Computed values

DFT (PBEsol) gives a sheet of Ge4STe2Se a mixing energy relative to isostructural Ge₄SSe₃ and Ge₄STe₃ sheets of 3.373 meV/atom.

revTPSS predicts that a 2D form of Ge₈S₂Te₅Se (remark: doubtful: it includes the strain energy of another functional's geometry) has a mixing energy relative to isostructural Ge₄SSe₃ and Ge₄STe₃ sheets of 6.931 meV/atom.